Simulation summary

compound & symmetry & method & result \\
\hline
SrCa2WN4 & #61 & r²SCAN & Sr RMS displacement per axis at 298 K 0.096 Å; Ca RMS displacement per axis at 298 K 0.085 Å; W RMS displacement per axis at 298 K 0.066 Å; N RMS displacement per axis at 298 K 0.100 Å \\
CuMg2GaS4 & #121 & r²SCAN & Cu RMS displacement per axis at 298 K 0.132 Å; Mg RMS displacement per axis at 298 K 0.107 Å; Ga RMS displacement per axis at 298 K 0.095 Å; S RMS displacement per axis at 298 K 0.097 Å \\
Sr6Se5S & #12 & r²SCAN+rVV10 & Sr RMS displacement per axis at 298 K 0.096 Å; Se RMS displacement per axis at 298 K 0.095 Å; S RMS displacement per axis at 298 K 0.098 Å \\
Sr4Cu2Fe3O8Se2 & I4/mmm & r²SCAN & Sr RMS displacement per axis at 298 K 0.088 Å; Cu RMS displacement per axis at 298 K 0.121 Å; Fe RMS displacement per axis at 298 K 0.069 Å; O RMS displacement per axis at 298 K 0.099 Å; Se RMS displacement per axis at 298 K 0.094 Å \\
TaNiB2 & #62 & r²SCAN & Ta RMS displacement per axis at 298 K 0.048 Å; Ni RMS displacement per axis at 298 K 0.055 Å; B RMS displacement per axis at 298 K 0.061 Å \\
ordered MgTe0.5S0.5 & #160 & r²SCAN+rVV10 & Mg RMS displacement per axis at 298 K 0.128 Å; Te RMS displacement per axis at 298 K 0.124 Å; S RMS displacement per axis at 298 K 0.115 Å \\
TlHgCl3 & #62 & r²SCAN+rVV10 & Tl RMS displacement per axis at 298 K 0.178 Å; Hg RMS displacement per axis at 298 K 0.163 Å; Cl RMS displacement per axis at 298 K 0.162 Å \\
kagome Fe3Sn2 & - & r²SCAN & Fe RMS displacement per axis at 298 K 0.088 Å; Sn RMS displacement per axis at 298 K 0.086 Å \\
LiCoAs & P4/nmm & r²SCAN & Li RMS displacement per axis at 298 K 0.127 Å; Co RMS displacement per axis at 298 K 0.081 Å; As RMS displacement per axis at 298 K 0.082 Å \\
ordered CuGaSe0.5S1.5 & #5 & r²SCAN & Cu RMS displacement per axis at 298 K 0.119 Å; Ga RMS displacement per axis at 298 K 0.091 Å; Se RMS displacement per axis at 298 K 0.089 Å; S RMS displacement per axis at 298 K 0.089 Å \\
Ta5N6 & P63/mcm & r²SCAN & Ta RMS displacement per axis at 298 K 0.050 Å; N RMS displacement per axis at 298 K 0.058 Å \\
Sr2MgIrO6 & #87 & r²SCAN & Sr RMS displacement per axis at 298 K 0.087 Å; Mg RMS displacement per axis at 298 K 0.068 Å; Ir RMS displacement per axis at 298 K 0.053 Å; O RMS displacement per axis at 298 K 0.098 Å \\